DFT results

| Compound | Space group | Theory | 450 nm reflectance [%] | 550 nm reflectance [%] | 633 nm reflectance [%] | 650 nm reflectance [%] |
|---|---|---|---|---|---|---|
| monoclinic InAu2Pd8 | C2/m | DFT (r2SCAN) | 57 | 62 | 65 | 66 |
| hexagonal AlZrHf | P63/mmc | DFT (r2SCAN) | 51 | 51 | 48 | 48 |
| monoclinic Al2Ga4Sc3 | C2/m | DFT (r2SCAN) | 53 | 52 | 56 | 57 |
| monoclinic Ag2KSb2 | C2/m | r2SCAN+rVV10 | 39 | 41 | 40 | 39 |
| orthorhombic GaZn3Cu | Cmcm | DFT (r2SCAN) | 76 | 72 | 69 | 69 |
| hexagonal Zn3AuPtNiZr3 | P-6 | DFT (r2SCAN) | 55 | 58 | 60 | 59 |
| monoclinic GaNiLa | C2/m | DFT (r2SCAN) | 51 | 51 | 53 | 54 |
| tetragonal Ru5Hf4Sc | P4/mmm | DFT (r2SCAN) | 44 | 49 | 55 | 56 |
| rhombohedral ZnPd2La | R-3m | DFT (r2SCAN) | 46 | 43 | 54 | 57 |
| cubic CuNi4Nb | F-43m | DFT (r2SCAN) | 58 | 55 | 63 | 64 |
| tetragonal CoCrTi2 | P4/mmm | DFT (r2SCAN) | 53 | 53 | 54 | 54 |
| monoclinic GaMo8Nb2 | C2/m | DFT (r2SCAN) | 58 | 62 | 64 | 64 |
| tetragonal IrGe2 | I4/mcm | DFT (r2SCAN) | 46 | 48 | 51 | 52 |
| Ta2MnFe3 | R-3m | DFT (r2SCAN) | 57 | 62 | 61 | 62 |
| rhombohedral Al2InAgSc4 | R-3m | DFT (r2SCAN) | 47 | 52 | 55 | 55 |
| Pd4TlSb2As | Imm2 | DFT (r2SCAN) | 52 | 62 | 66 | 66 |